Calculated properties

r2SCAN meta-GGA run on a-InGaZnO4 (cooling rate 3 K/ps), O atom (bonded to 1 In, 1 Ga and 2 Zn; to 1 Ga and 2 Zn without the defect; 2.81 Å from the defect) at interstitial H (charge -1; as a hydroxyl; nearest metals Ga at 2.6 Å, Ga at 2.6 Å, Zn at 3.1 Å, Zn at 3.1 Å and Zn at 3.2 Å) (remark: not checked against measurements; a learned potential made the glass; metals trap two of the electrons, and in HSE06 such forms are almost never as stable as charge +1; includes a lasting rearrangement of the glass; without the cell's charged background, about 0.2 eV higher per unit of positive charge; with the core hole its sign may differ) finished: ΔEB(O 1s, initial state) with respect to the pristine-film O average = -0.09 eV, initial-state O 1s core-level binding energy shift relative to the same atom in the defect-free structure = 0.07 eV
r2SCAN meta-GGA run on amorphous indium gallium zinc oxide with an atomic ratio of In:Ga:Zn = 5:1:3, O atom (bonded to 2 In and 2 Zn; 3.96 Å from the defect) at interstitial H (charge -1; as a hydroxyl; nearest metals Zn at 2.4 Å, In at 2.6 Å, Zn at 2.6 Å, In at 2.7 Å and Zn at 2.9 Å) (remark: not checked against measurements; a learned potential made the glass; it may ionize in a larger cell; metals trap two of the electrons, and in HSE06 such forms are almost never as stable as charge +1; includes a lasting rearrangement of the glass; without the cell's charged background, about 0.2 eV higher per unit of positive charge; with the core hole its sign may differ) finished: ΔEB(O 1s, initial state) with respect to the pristine-film O average = -0.24 eV, initial-state O 1s core-level binding energy shift relative to the same atom in the defect-free structure = -0.49 eV
r2SCAN meta-GGA run on amorphous indium gallium zinc oxide with an atomic ratio of In:Ga:Zn = 4:1:1, O atom (bonded to 3 In and 1 Zn; 3.65 Å from the defect) at an O vacancy (charge 0; the missing O was bonded to 1 In, 1 Ga and 2 Zn; nearest metals Ga at 1.6 Å, In at 1.7 Å, Zn at 2.4 Å, Zn at 2.5 Å and Zn at 3.5 Å) (remark: not checked against measurements; a learned potential made the glass; with the core hole its sign may differ) finished: ΔEB(O 1s, initial state) with respect to the pristine-film O average = -0.17 eV, initial-state O 1s core-level binding energy shift relative to the same atom in the defect-free structure = -0.02 eV
r2SCAN meta-GGA run on amorphous In-Ga-O with In:Ga = 1:2, O atom (bonded to 3 Ga; 2.78 Å from the defect) at interstitial H (charge -1; as a hydroxyl; nearest metals Ga at 2.3 Å, Ga at 2.6 Å, Ga at 2.7 Å, In at 2.8 Å and Ga at 3.1 Å) (remark: not checked against measurements; a learned potential made the glass; metals trap two of the electrons, and in HSE06 such forms are almost never as stable as charge +1; includes a lasting rearrangement of the glass; without the cell's charged background, about 0.2 eV higher per unit of positive charge; with the core hole its sign may differ) finished: ΔEB(O 1s, initial state) with respect to the pristine-film O average = 0.58 eV, initial-state O 1s core-level binding energy shift relative to the same atom in the defect-free structure = 0.55 eV
r2SCAN meta-GGA run on amorphous indium gallium zinc oxide with an atomic ratio of In:Ga:Zn = 3:1:1, O atom (bonded to 4 In; to 3 In and 1 Ga without the defect; 2.18 Å from the defect) at an O vacancy holding one H (charge -1; as H on metal; the missing O was bonded to 3 In and 1 Ga; nearest metals Ga at 1.4 Å, In at 2.0 Å, In at 2.5 Å, In at 3.6 Å and Ga at 3.9 Å) (remark: not checked against measurements; a learned potential made the glass; metals trap two of the electrons, and in HSE06 such forms are almost never as stable as charge +1; without the cell's charged background, about 0.2 eV higher per unit of positive charge; with the core hole its sign may differ) finished: ΔEB(O 1s, initial state) with respect to the pristine-film O average = -0.25 eV, initial-state O 1s core-level binding energy shift relative to the same atom in the defect-free structure = -0.24 eV
r2SCAN meta-GGA run on amorphous In-Ga-Zn oxide (In:Ga:Zn = 4:2:3), O atom (bonded to 2 Ga and 1 Zn; 1.88 Å from the defect) at interstitial H (charge -1; as a hydroxyl; nearest metals Zn at 2.7 Å, Ga at 2.7 Å, Zn at 2.7 Å, In at 2.8 Å and In at 3.0 Å) (remark: not checked against measurements; a learned potential made the glass; metals trap two of the electrons, and in HSE06 such forms are almost never as stable as charge +1; includes a lasting rearrangement of the glass; without the cell's charged background, about 0.2 eV higher per unit of positive charge; with the core hole its sign may differ) finished: ΔEB(O 1s, initial state) with respect to the pristine-film O average = 0.21 eV, initial-state O 1s core-level binding energy shift relative to the same atom in the defect-free structure = 0.16 eV
r2SCAN meta-GGA run on amorphous In-Ga-Zn oxide (In:Ga:Zn = 2:1:1), O atom (bonded to 4 In; 2.70 Å from the defect) at an O vacancy holding one H (charge +1; as H on metal; the missing O was bonded to 3 In and 1 Zn; nearest metals In at 1.9 Å, In at 2.5 Å, Zn at 2.6 Å, In at 2.7 Å and In at 3.3 Å) (remark: not checked against measurements; a learned potential made the glass; includes a lasting rearrangement of the glass; without the cell's charged background, about 0.2 eV higher per unit of positive charge; with the core hole its sign may differ) finished: ΔEB(O 1s, initial state) with respect to the pristine-film O average = 0.31 eV, initial-state O 1s core-level binding energy shift relative to the same atom in the defect-free structure = -0.02 eV
r2SCAN meta-GGA run on amorphous In-Zn oxide (In:Zn = 1:3), O atom (bonded to 1 In and 4 Zn; 3.04 Å from the defect) at an O vacancy (charge +2; the missing O was bonded to 1 In and 3 Zn; nearest metals Zn at 2.0 Å, Zn at 2.3 Å, In at 2.6 Å, Zn at 2.7 Å and Zn at 3.3 Å) (remark: not checked against measurements; a learned potential made the glass; without the cell's charged background, about 0.2 eV higher per unit of positive charge; with the core hole its sign may differ) finished: ΔEB(O 1s, initial state) with respect to the pristine-film O average = 0.36 eV, initial-state O 1s core-level binding energy shift relative to the same atom in the defect-free structure = 0.02 eV